DFT results

Formula	Symmetry	System	Theory	Result
Ni7Ge	Fm-3m	-	MS-B86bl	volume 10.8 Å³/atom
Al2TeSe	R3m	-	HSEsol	calculated band gap 1.62 eV
NaCs4NBr2	R-3m	-	r2SCAN meta-GGA	volume 38.2 Å³/atom
Mg2ZrO4	C2/m	-	DFT-LDA	bulk modulus 145 GPa
Cs4CuBr3	Cmmm	-	r2SCAN meta-GGA	mean electronic relative permittivity 2.837; long-wavelength refractive index (mean over directions) 1.684
Cs2BaCaZnSe4	Cm	+3% biaxial strain in the (010) plane, other dimensions held	GGA-PBEsol	calculated smallest direct gap 1.610 eV
Sr2STe	R-3m	-	LC-ωPBE	calculated smallest direct gap 7.808 eV
LiOsF6	R-3	-	rVV10+U	net moment 0.38 μB/atom
Li2HfCl6	P-31m	on the lattice of Li2HfBr6	DD-r2SCANH	calculated band gap 7.75 eV
ZB InP	-	+5.4% shear deformation between [001] and [110]	MACE-MPA-0 (machine-learned potential)	energy relative to the unstrained cell 9.439 meV/atom; shear stress 2.098 GPa
H2I3	Fdd2	-	DFT-LDA	density of states within about 0.2 eV of the Fermi level 0.499 states/eV per atom
Ti2V2Au	I4/mmm	-	DFT-LDA	volume 14.5 Å³/atom
La2NiZn	Amm2	ε_biax = +1.5% in the (001) plane	GGA-PBEsol	lowest optical phonon at the zone centre (negative if imaginary) 44.25 cm⁻¹
ScIrCu6	Fm-3m	-	HSE06 hybrid DFT	density of states within about 0.2 eV of the Fermi level 0.269 states/eV per atom
Ti2PtN	R-3m	-	GGA-PBEsol	bulk modulus 234 GPa
ScZr2N3	P-3m1	-	optB86b-vdW+U	volume 11.8 Å³/atom